DFT results

With r2SCAN, we obtain for Ta3Mo5 (space group Imm2) ((100) in-plane biaxial strain of +1%) a mean density of states in a window of roughly ±0.2 eV centred on EF of 0.493 states/eV per atom, a strain energy Es of 4.879 meV/atom and an average in-plane stress (tensile positive) of 4.815 GPa. With PBEsol, we obtain for PtCo3Al (space group Imm2) a crystal density of 11.07 g/cm³, an average distance from each atom to its closest neighbor of 2.437 Å, an a-axis length of 2.682 Å, a lattice parameter b of 3.337 Å, a c of 13.37 Å and a mean distance between the cobalt site and the 12 closest atoms of 2.542 Å. Measurements on unstrained In0.5Ga0.5P (alloy, F-43m) find a band gap of 1.98 eV. With PBE0@PBE, we obtain for CuAu-ordered In0.5Ga0.5P (space group P-4m2) ((001) in-plane biaxial strain of +2.4%) a calculated smallest valence-to-conduction band gap at the same k-point of 2.213 eV. Calculations on Nb2Mo2AgCu3 (space group P4mm) with AM05 yield a mean density of states in a window of roughly ±0.2 eV centred on EF of 0.801 states/eV per atom. With HSE06, we obtain for niobium (space group Im-3m) ((110) plane strained biaxially by +1.6%, remaining dimensions unchanged) a mean density of states in a window of roughly ±0.2 eV centred on EF of 1.288 states/eV per atom, a Fermi velocity averaged over the Fermi surface of 6.488 10⁵ m/s, a strain energy Es of 9.978 meV/atom and an average in-plane stress (tensile positive) of 5.846 GPa. Calculations on Fe2IrZn (space group Cmmm) (120-degree spiral spin configuration) with HSE06 yield a calculated bandgap energy of 0.00 eV. Calculations on LaO2 (space group Fm-3m) with SevenNet-l3i5 (machine-learned potential) yield a formation energy per atom of -2.70 eV per atom. With PBEsol, we obtain for Sc4IrNi2Zn (space group R-3m) a cell volume per atom of 16.2 Å^3/atom. With r2SCAN, we obtain for Pt3Se (space group Cmcm) (at 8 GPa) a mean density of states in a window of roughly ±0.2 eV centred on EF of 0.629 states/eV per atom. Calculations on Fe3PtNi4 (space group Pmmm) (-0.5% uniaxial strain along [100]) with PBEsol yield a maximum distance from Ni to its first-shell neighbors of 2.577 Å and a ⟨ε⊥⟩ of 0.141 %. Calculations on TaNbCo4 (space group P-3m1) with PET-OMat-S (machine-learned potential) yield a shear modulus (VRH average) of 96.49 GPa, an E_VRH of 250.5 GPa, a C11 of 366.0 GPa, a C12 of 137.5 GPa, a C13 of 127.6 GPa and a C33 of 344.6 GPa. With r2SCAN+rVV10, we obtain for hcp iron (space group P6_3/mmc) (under uniaxial strain of +2% in the [1-100] direction) a mean density of states in a window of roughly ±0.2 eV centred on EF of 1.140 states/eV per atom, a Fermi velocity averaged over the Fermi surface of 3.736 10⁵ m/s, a strain energy Es of 6.157 meV/atom and a stress along the uniaxial loading direction (positive for tension) of 9.928 GPa. With MACE-MPA-0 (machine-learned potential), we obtain for ZrW2TaC4 (space group C2/m) a formation energy per atom of -0.35 eV per atom. Calculations on GaAlBAs3 (space group Cm) with LDA (remark: doubtful: it includes the strain energy of another functional's geometry) yield a formation energy per atom of -0.17 eV per atom. With r2SCAN, we obtain for SrCu4Sn2 (space group I4/mcm) a cell volume per atom of 18.5 Å^3/atom. With vdW-DF3-opt1, we obtain for Ti2Se3 (space group R-3m) a calculated bandgap energy of 0.00 eV.